| compound | space group | system | method | result |
|---|---|---|---|---|
| Ir4CoAl5 | P4/mmm | (1 0 1)-oriented surface, 11.6 Å slab | r2SCAN | net spin moment 0.04 μB per atom |
| tetragonal AISe | - | (1 1 0)-oriented surface, 6.4 Å slab | HSE06 | E_vac − E_CBM 4.00 eV |